the reaction Ni(CH2CHCH2)(Cp)* → Ni(cyclo[CCHCHCHCH])(CH2CHCH2)* + H* on Al/Ni-terminated NiAl(110) was studied in harmonic transition-state theory on rev-vdW-DF2 (remark: this method missed its lab check on barriers), where its log10 of the rate constant of the forward reaction in s⁻¹ at 200 °C equals 5.0, its log10 of the rate constant of the forward reaction in s⁻¹ at 300 °C equals 6.2, its log10 of the rate constant of the forward reaction in s⁻¹ at 400 °C equals 7.1, its log10 of the site-normalized backward rate constant in s⁻¹ at unit coverages, 300 °C equals -1.2 and its log10 of the reaction probability per incident gas molecule at 300 °C equals -5.5.

Within HSE, a silicon substitutional on hafnium (Si<sub>Hf</sub>) in ordered Hf<sub>0.5</sub>Zr<sub>0.5</sub>O<sub>2</sub> (Cmmm) (remark: the carriers may be the host's own; a charge may not be stable; the host's gap may be too narrow) is found to have a (0/2−) defect level above the top of the valence band of 4.98 eV and a (0/2−) defect level below the bottom of the conduction band of 0.34 eV.